Computed values

Formula; Space group; Theory; Remark; Energy of mixing from LuCuCoP2 and LuCuCoAs2 in the I-4m2 structure [meV/atom]
Lu2Cu2Co2As3P; C2, no. 5; DFT-r2SCAN; doubtful: the cell and its end members may not have kept one structure; 2.455